Calculated properties

At the HSE03 level, GeHfO<sub>4</sub> in No. 65 shows a calculated band gap E<sub>g</sub> of 2.91 eV.